DFT results

Compound  System  Functional  Remark  Result
a-InGaZnO (In:Ga:Zn = 1:1:4)  O atom (neighbours Ga at 1.92 Å (which has 4 O), Zn at 1.96 Å (4 O), Zn at 2.03 Å (3 O), Zn at 2.15 Å (5 O); 2.89 Å from the defect) at an O vacancy (charge 0; the missing O was bonded to 1 Ga and 2 Zn; nearest metals Ga at 1.5 Å, Zn at 1.7 Å, Zn at 2.2 Å, Zn at 3.1 Å and Zn at 3.2 Å), 1 eV broadening, energy scale calibrated to ZnO's measured peak  LAK with a full core hole on r2SCAN geometries  not checked against measurements; a learned potential made the glass  oxygen K-edge photoabsorption cross section at peak 1 of 3 1.03 Mb; O K-edge XAS intensity at the top of peak 2 of 3 (as a cross section) 0.98 Mb; O K-edge absorption cross section at the 3rd of 3 peaks 0.51 Mb
amorphous In-Ga oxide (In:Ga = 1:5)  O atom (neighbours Ga at 1.86 Å (which has 4 O), Ga at 1.92 Å (5 O), In at 2.05 Å (5 O)), defect-free, quenched sample 1, 1 eV broadening, energy scale calibrated to ZnO's measured peak  r2SCAN with half a core hole  not checked against measurements; a learned potential made the glass  oxygen K-edge photoabsorption cross section at peak 1 of 2 0.80 Mb; O K-edge XAS intensity at the top of peak 2 of 2 (as a cross section) 1.06 Mb
In<sub>2</sub>O<sub>3</sub> with an amorphous structure  O atom (neighbours In at 2.09 Å (which has 5 O), In at 2.15 Å (5 O), In at 2.19 Å (5 O), In at 2.31 Å (6 O)), defect-free, quenched sample 7, 1 eV broadening, energy scale calibrated to ZnO's measured peak  r2SCAN with half a core hole  not checked against measurements; a learned potential made the glass  oxygen K-edge photoabsorption cross section at peak 1 of 2 1.19 Mb; O K-edge XAS intensity at the top of peak 2 of 2 (as a cross section) 1.00 Mb
a-InGaZnO (In:Ga:Zn = 4:1:1)  O atom (neighbours Ga at 1.89 Å (which has 4 O), Ga at 1.89 Å (4 O), In at 2.27 Å (5 O), In at 2.28 Å (6 O); 2.49 Å from the defect) at an O vacancy (charge +2; the missing O was bonded to 3 In and 1 Ga; nearest metals Ga at 2.3 Å, In at 2.6 Å, In at 2.6 Å, In at 2.6 Å and Zn at 2.7 Å), 1 eV broadening, energy scale calibrated to ZnO's measured peak  r2SCAN with a full core hole  not checked against measurements; a learned potential made the glass  oxygen K-edge photoabsorption cross section at peak 1 of 2 1.13 Mb; O K-edge XAS intensity at the top of peak 2 of 2 (as a cross section) 1.05 Mb
a-InGaZnO (In:Ga:Zn = 2:3:1)  O atom (neighbours Zn at 1.96 Å (which has 4 O), In at 2.06 Å (5 O), In at 2.10 Å (5 O); 2.63 Å from the defect) at an O vacancy (charge 0; the missing O was bonded to 2 Ga and 1 Zn; nearest metals Ga at 1.5 Å, Zn at 1.8 Å, In at 2.5 Å, Ga at 3.0 Å and Zn at 3.2 Å), 1 eV broadening, energy scale calibrated to ZnO's measured peak  r2SCAN with a full core hole  not checked against measurements; a learned potential made the glass  oxygen K-edge photoabsorption cross section at peak 1 of 3 0.87 Mb; O K-edge XAS intensity at the top of peak 2 of 3 (as a cross section) 0.71 Mb; O K-edge absorption cross section at the 3rd of 3 peaks 0.66 Mb
amorphous In-Ga-Zn oxide (In:Ga:Zn = 2:1:2)  O atom (neighbours Ga at 1.86 Å (which has 5 O), Zn at 2.01 Å (4 O), In at 2.08 Å (5 O)), defect-free, quenched sample 5, 1 eV broadening, energy scale calibrated to ZnO's measured peak  r2SCAN with a full core hole  not checked against measurements; a learned potential made the glass  oxygen K-edge photoabsorption cross section at peak 1 of 3 1.01 Mb; O K-edge XAS intensity at the top of peak 2 of 3 (as a cross section) 0.90 Mb; O K-edge absorption cross section at the 3rd of 3 peaks 0.50 Mb
amorphous Ga-Zn oxide (Ga:Zn = 5:1)  O atom (neighbours Ga at 1.82 Å (which has 4 O), Zn at 1.91 Å (4 O), Ga at 1.92 Å (5 O)), defect-free, quenched sample 4, 1 eV broadening, energy scale calibrated to ZnO's measured peak  r2SCAN with half a core hole  not checked against measurements; a learned potential made the glass  oxygen K-edge photoabsorption cross section at peak 1 of 5 0.99 Mb; O K-edge XAS intensity at the top of peak 2 of 5 (as a cross section) 1.05 Mb; O K-edge absorption cross section at the 3rd of 5 peaks 0.96 Mb; cross section at the 4th of 5 maxima in the O K-edge XANES 0.89 Mb; cross section at the 5th of 5 maxima in the O K-edge XANES 0.55 Mb
low-density amorphous InGaZnO<sub>4</sub> (5.24 g/cm³)  O atom (of a hydroxyl; neighbours In at 2.20 Å (which has 6 O), In at 2.22 Å (6 O), In at 2.22 Å (6 O); H at 0.982 Å; 0.98 Å from the defect) at interstitial H (charge +1; as a hydroxyl; nearest metals Zn at 2.4 Å, Zn at 2.4 Å, In at 2.7 Å, In at 2.7 Å and In at 2.7 Å), 1 eV broadening, energy scale calibrated to ZnO's measured peak  r2SCAN with a full core hole  not checked against measurements; a learned potential made the glass  oxygen K-edge photoabsorption cross section at peak 1 of 2 0.88 Mb; O K-edge XAS intensity at the top of peak 2 of 2 (as a cross section) 1.47 Mb
a-InGaZnO (In:Ga:Zn = 1:4:1)  O atom (neighbours Ga at 1.89 Å (which has 4 O), Ga at 1.98 Å (4 O), Ga at 1.98 Å (4 O), In at 2.57 Å (5 O); 2.51 Å from the defect) at an O vacancy (charge +2; the missing O was bonded to 2 In and 1 Ga; nearest metals Ga at 2.2 Å, In at 2.5 Å, In at 2.6 Å, Ga at 3.1 Å and In at 3.4 Å), 1 eV broadening, energy scale calibrated to ZnO's measured peak  r2SCAN with half a core hole  not checked against measurements; a learned potential made the glass  oxygen K-edge photoabsorption cross section at peak 1 of 2 1.23 Mb; O K-edge XAS intensity at the top of peak 2 of 2 (as a cross section) 1.45 Mb
amorphous In-Zn oxide (In:Zn = 1:2)  O atom (neighbours Zn at 2.04 Å (which has 4 O), In at 2.06 Å (4 O), In at 2.13 Å (4 O); 1.87 Å from the defect) at an O vacancy (charge +2; the missing O was bonded to 4 In; nearest metals In at 2.1 Å, In at 2.2 Å, In at 2.4 Å, In at 2.8 Å and Zn at 3.0 Å), 1 eV broadening, energy scale calibrated to ZnO's measured peak  r2SCAN with a full core hole  not checked against measurements; a learned potential made the glass; includes a lasting rearrangement of the glass  oxygen K-edge photoabsorption cross section at peak 1 of 3 1.04 Mb; O K-edge XAS intensity at the top of peak 2 of 3 (as a cross section) 0.83 Mb; O K-edge absorption cross section at the 3rd of 3 peaks 0.48 Mb
non-crystalline Ga-Zn oxide of metal composition Ga:Zn = 1:1  O atom (neighbours Ga at 1.99 Å (which has 5 O), Zn at 2.00 Å (6 O), Zn at 2.04 Å (4 O), Ga at 2.05 Å (5 O)), defect-free, quenched sample 4, 1 eV broadening, energy scale calibrated to ZnO's measured peak  r2SCAN with a full core hole  not checked against measurements; a learned potential made the glass  oxygen K-edge photoabsorption cross section at peak 1 of 2 0.97 Mb; O K-edge XAS intensity at the top of peak 2 of 2 (as a cross section) 1.02 Mb
non-crystalline In-Zn oxide of metal composition In:Zn = 1:3  O atom (neighbours Zn at 1.93 Å (which has 4 O), Zn at 1.98 Å (4 O), Zn at 2.03 Å (4 O), In at 2.25 Å (5 O)), defect-free, quenched sample 7, 1 eV broadening, energy scale calibrated to ZnO's measured peak  r2SCAN with half a core hole  not checked against measurements; a learned potential made the glass  oxygen K-edge photoabsorption cross section at peak 1 of 4 1.04 Mb; O K-edge XAS intensity at the top of peak 2 of 4 (as a cross section) 1.15 Mb; O K-edge absorption cross section at the 3rd of 4 peaks 0.52 Mb; cross section at the 4th of 4 maxima in the O K-edge XANES 0.39 Mb